When slip by 1/6[-1-12] on (111) in TaC in Fm-3m is calculated with RPBE on r2SCAN geometries (remark: not checked against measurements), the γ_usf with in-plane atomic positions held fixed and relaxation along the plane normal is 1545 mJ/m² and the γ-surface energy at the full slip vector, atoms relaxed only perpendicular to the slip plane is 577 mJ/m².
We ran LDA on r2SCAN geometries on slip by 1/3[1-100] on (0001) in Cd in P63/mmc (remark: not checked against measurements) and found that its γ_usf with in-plane atomic positions held fixed and relaxation along the plane normal is 81.3 mJ/m² and its γ-surface energy at the full slip vector, atoms relaxed only perpendicular to the slip plane is 68.3 mJ/m².
When [001](110) slip in PdCu in Pm-3m, No. 221 is calculated with r2SCAN (remark: not checked against measurements; the true top may lie between two points), the unstable stacking energy, atoms relaxed laterally as well as along the fault normal is 438 mJ/m² and the fractional slip displacement at the energy maximum, with lateral as well as normal relaxation is 0.26.
We ran LDA on r2SCAN geometries on the γ-line for a rigid shift of 1/3[-1-123] on the (11-22) plane of ZnS (zinc monosulfide) in P63mc, No. 186 (between atomic planes 1.22 Å apart) (remark: not checked against measurements) and found that its unstable stacking energy, atoms relaxed laterally as well as along the fault normal is 1341 mJ/m².
When slip by 1/3[-1-123] on (11-22) in GaP in P63mc (between atomic planes 1.23 Å apart) is calculated with LDA on r2SCAN geometries (remark: not checked against measurements), the unstable stacking energy, atoms relaxed laterally as well as along the fault normal is 2017 mJ/m².
When the γ-line for a rigid shift of 1/6[11-2] on the (111) plane of InSb (indium monoantimonide) in F-43m, No. 216 (in the glide set, under 3% compressive strain along the plane's normal, counting the work against that constant stress) is calculated with PBEsol on r2SCAN geometries (remark: not checked against measurements), the γ_usf with in-plane atomic positions held fixed and relaxation along the plane normal is 993 mJ/m² and the γ-surface energy at the full slip vector, atoms relaxed only perpendicular to the slip plane is 40.8 mJ/m².
We ran RPBE on r2SCAN geometries on slip by 1/2[1-10] on (110) in Ir in Fm-3m (remark: not checked against measurements) and found that its γ_usf with in-plane atomic positions held fixed and relaxation along the plane normal is 1289 mJ/m².
When slip by 1/3[-12-10] on (10-10) in Si in P63/mmc (between atomic planes 1.11 Å apart, between its closer planes) is calculated with PBEsol on r2SCAN geometries (remark: not checked against measurements), the γ_usf with in-plane atomic positions held fixed and relaxation along the plane normal is 2172 mJ/m².
When the γ-line for a rigid shift of 1/2[1-10] on the (110) plane of CdSe (cadmium(II) selenide) in F-43m, No. 216 is calculated with HSE06 on r2SCAN geometries (remark: not checked against measurements), the unstable stacking energy, atoms relaxed laterally as well as along the fault normal is 620 mJ/m².
We ran LDA on r2SCAN geometries on [010](001) slip in Ni2Si (dinickel silicide) in Pnma, No. 62 (between atomic planes 0.61 Å apart, axes b < a < c) (remark: not checked against measurements) and found that its unstable stacking energy, atoms relaxed laterally as well as along the fault normal is 1810 mJ/m².
When slip by 1/2[1-10] on (111) in CaF2 in Fm-3m (between atomic planes 0.79 Å apart, between its closer planes) is calculated with PBEsol on r2SCAN geometries (remark: not checked against measurements; the crystal is soft or unstable, so it depends on the cell's height), the γ_usf with in-plane atomic positions held fixed and relaxation along the plane normal is 2227 mJ/m².
When [001](110) slip in W (wolfram) in Im-3m, No. 229 is calculated with LDA on r2SCAN geometries (remark: not checked against measurements), the γ_usf with in-plane atomic positions held fixed and relaxation along the plane normal is 3431 mJ/m².